Computed values

r²SCAN+rVV10//rev-vdW-DF2 gives Ni(dmap)2 adsorbed on Ni/Si-terminated NiSi(111) precovered with 13.0 Si per nm² (1.54 nm² cell, dmap: 1-dimethylamino-2-propoxide) (remark: the same calculation in rev-vdW-DF2 missed its lab check on clean surfaces; the search may have missed a lower arrangement of the layer) an adsorption energy ΔE_ads (exothermic negative) of -1.89 eV. ωB97M-V//r²SCAN+rVV10 predicts that SiHMe3 adsorbed on hydroxylated bixbyite In2O3(111), with 3.4 bridging OH per nm² (coverage 0.56 per nm², intact) (remark: not checked against measurements; at best metastable, as a reacted form is lower in r2SCAN+rVV10) has an adsorbate binding energy E_b (more negative = stronger binding) of -0.72 eV. ωB97M-V//r²SCAN+rVV10 predicts that HfCp(NMe2)3 adsorbed on bare InP(110) (coverage 0.68 per nm², intact) (remark: the same calculation in r2SCAN+rVV10 missed its lab check) has an adsorbate binding energy E_b (more negative = stronger binding) of -1.61 eV. r²SCAN+rVV10//rev-vdW-DF2 predicts that Al(CH3)2Cl adsorbed on Al-terminated RuAl(100) precovered with 6.5 CH3 per nm² (1.07 nm² cell) (remark: the same calculation in rev-vdW-DF2 missed its lab check on clean surfaces; an adsorbed state may be short-lived) has an adsorption energy ΔE_ads (exothermic negative) of -0.57 eV. rev-vdW-DF2 gives CH4 adsorbed on (110)-oriented, Al/Rh-terminated RhAl after prior adsorption of 7.9 CH3 per nm² (1.01 nm² cell) (remark: this method missed its lab check on clean surfaces) an adsorption energy ΔE_ads (exothermic negative) of -0.12 eV and a ΔΔE_ads vs. clean surface (positive = weaker binding) of 0.00 eV. optB88-vdW//rev-vdW-DF2 gives HCHO on Mo(110) with 6.2 preadsorbed I atoms per nm² (1.12 nm² cell) (remark: the same calculation in rev-vdW-DF2 missed its lab check on clean surfaces) an adsorption energy ΔE_ads (exothermic negative) of -1.41 eV and a ΔΔE_ads vs. clean surface (positive = weaker binding) of 0.92 eV. rev-vdW-DF2//r²SCAN+rVV10 predicts that MoO2Cl2 adsorbed on H-terminated Ge(110), with one H on each top Ge atom (coverage 0.74 per nm², intact) (remark: not checked against measurements) has an adsorbate binding energy E_b (more negative = stronger binding) of -0.32 eV. rev-vdW-DF2 gives chd adsorbed on Ru(0001) precovered with 1.3 dmbd per nm² (1.59 nm² cell, chd: 1,3-cyclohexadiene, dmbd: 2,3-dimethylbutadiene) (remark: this method missed its lab check on clean surfaces) an adsorption energy ΔE_ads (exothermic negative) of -2.13 eV. r²SCAN+rVV10//rev-vdW-DF2 gives the SiCl2F2 adsorbate on the Si termination of HfSi(210) (axis convention b < c < a) (remark: the same calculation in rev-vdW-DF2 missed its lab check) an adsorption energy ΔE_ads (exothermic negative) of -0.61 eV and a formation energy relative to HF(g), SiH4(g), HCl(g) and H2(g) of -5.03 eV. r²SCAN+rVV10//rev-vdW-DF2 gives CH3OH adsorbed on the (111) surface of iridium precovered with 1.9 hfac per nm² (1.61 nm² cell, hfac: hexafluoroacetylacetonate) (remark: the same calculation in rev-vdW-DF2 missed its lab check on clean surfaces) an adsorption energy ΔE_ads (exothermic negative) of -1.23 eV. r²SCAN+rVV10//rev-vdW-DF2 predicts that RuCl2(CO)3 adsorbed on Ru/Si-terminated CsCl-type RuSi(110) precovered with 10.3 H per nm² (0.97 nm² cell) (remark: the same calculation in rev-vdW-DF2 missed its lab check on clean surfaces) has an adsorption energy ΔE_ads (exothermic negative) of -2.65 eV and a ΔΔE_ads vs. clean surface (positive = weaker binding) of 0.72 eV. rev-vdW-DF2 gives CO adsorbed on (110)-oriented, Al/Co-terminated CoAl after prior adsorption of 6.6 AlCl per nm² (0.91 nm² cell) (remark: this method missed its lab check on clean surfaces) an adsorption energy ΔE_ads (exothermic negative) of -2.19 eV and a ΔΔE_ads vs. clean surface (positive = weaker binding) of 0.11 eV. ωB97M-V//r²SCAN+rVV10 predicts that SiMe3Cl adsorbed on 4H-SiC(000-1), with one H on each top C atom (coverage 1.02 per nm², intact) (remark: not checked against measurements) has an adsorbate binding energy E_b (more negative = stronger binding) of -0.44 eV. rev-vdW-DF2//r²SCAN+rVV10 predicts that Hf(NMe2)4 adsorbed on AlN(10-10), with one NH2 on each top Al and one H on each top N (coverage 1.08 per nm², intact) (remark: not checked against measurements) has an adsorbate binding energy E_b (more negative = stronger binding) of -0.82 eV. RPBE//rev-vdW-DF2 gives atomic Cl coadsorbed with a pre-existing Ni adlayer (15.6 atoms nm⁻²) on Si-terminated NiSi2(111) (1.15 nm² cell) (remark: the same calculation in rev-vdW-DF2 missed its lab check on clean surfaces) an adsorption energy ΔE_ads (exothermic negative) of -2.77 eV and a ΔΔE_ads vs. clean surface (positive = weaker binding) of 0.44 eV. r²SCAN+rVV10 predicts that (benzene)(1,3-cyclohexadiene)ruthenium adsorbed on bare W(110) (coverage 0.88 per nm², intact) (remark: this method missed its lab check; partly dissociated, with a bond stretched by over 18%) has an adsorbate binding energy E_b (more negative = stronger binding) of -5.85 eV. RPBE//rev-vdW-DF2 gives AlI3 adsorbed on Al-terminated θ-CuAl2(001) precovered with 2.2 Me-amd per nm² (1.83 nm² cell, Me-amd: N,N'-dimethylacetamidinate) (remark: the same calculation in rev-vdW-DF2 missed its lab check on clean surfaces; the layer rearranges into a higher form than its reference, and a lower one may exist; the layer has a lower arrangement that the search missed) an adsorption energy ΔE_ads (exothermic negative) of -0.66 eV. rev-vdW-DF2 predicts that Cu(acac)2 adsorbed on Al/Cu-terminated η2-CuAl(001) (axes b < c < a) (acac: acetylacetonate) (remark: this method missed its lab check) has an adsorption energy ΔE_ads (exothermic negative) of -4.41 eV and a formation energy referenced to solid Cu and gas-phase CH4, H2O and H2 of 7.46 eV. RPBE//rev-vdW-DF2 predicts that Rh(acac)(CO)2 adsorbed on Rh(211) precovered with 7.9 NH per nm² (1.78 nm² cell, acac: acetylacetonate) (remark: the same calculation in rev-vdW-DF2 missed its lab check on clean surfaces) has an adsorption energy ΔE_ads (exothermic negative) of 0.01 eV. r²SCAN+rVV10 predicts that adsorbed TaCl5 on bare Al(111) (coverage 0.91 per nm², intact) (remark: this method missed its lab check) has an adsorbate binding energy E_b (more negative = stronger binding) of -1.30 eV. rev-vdW-DF2//r²SCAN+rVV10 gives W(NtBu)2(NMe2)2 adsorbed on Si(111), with one Cl on each top Si atom (coverage 0.65 per nm², intact) (remark: not checked against measurements; the gap nearly closes, so it's sensitive to the cell and method) an adsorbate binding energy E_b (more negative = stronger binding) of -0.59 eV. optB88-vdW//rev-vdW-DF2 gives Co(iPr-amd)2 adsorbed on Co/Si-terminated CoSi(100) precovered with 0.6 iPr-amd per nm² (1.56 nm² cell, iPr-amd: N,N'-diisopropylacetamidinate) (remark: the same calculation in rev-vdW-DF2 missed its lab check on clean surfaces; an adsorbed state may be short-lived) an adsorption energy ΔE_ads (exothermic negative) of -3.22 eV. ωB97M-V//r²SCAN+rVV10 predicts that ZrCp(NMe2)3 adsorbed on amorphous Al2O3 with 7.2 F per nm² (coverage 0.45 per nm², intact) (remark: not checked against measurements; one small patch, and a learned potential made the glass; the surface is metastable, as it has a lower form; a bond of the surface opens) has an adsorbate binding energy E_b (more negative = stronger binding) of -2.54 eV. RPBE-D3//r²SCAN+rVV10 gives HfCp(NMe2)3 adsorbed on bare In0.5Ga0.5As(110) (coverage 0.51 per nm², intact) (remark: the same calculation in r2SCAN+rVV10 missed its lab check; the alloy is an ordered stand-in) an adsorbate binding energy E_b (more negative = stronger binding) of -1.08 eV. ωB97M-V//r²SCAN+rVV10 predicts that HNMe2 adsorbed on GaN(10-10), with one F on each top Ga and one H on each top N (coverage 1.01 per nm², intact) (remark: not checked against measurements) has an adsorbate binding energy E_b (more negative = stronger binding) of -0.88 eV. optB88-vdW//rev-vdW-DF2 gives CoCl2 on Si-terminated CoSi2(111) with 16.1 preadsorbed Si atoms per nm² (1.12 nm² cell) (remark: the same calculation in rev-vdW-DF2 missed its lab check on clean surfaces; it may split as it lands) an adsorption energy ΔE_ads (exothermic negative) of -3.29 eV and a ΔΔE_ads vs. clean surface (positive = weaker binding) of 0.08 eV. optB88-vdW//rev-vdW-DF2 gives SiH3CH3* on PF3-precovered Ni-terminated δ-Ni2Si(100) (cell axes ordered b < a < c, 2.9 PF3 per nm²) (1.05 nm² cell) (remark: the same calculation in rev-vdW-DF2 missed its lab check on clean surfaces; it may split as it lands) an adsorption energy ΔE_ads (exothermic negative) of -1.60 eV and a ΔΔE_ads vs. clean surface (positive = weaker binding) of 0.07 eV.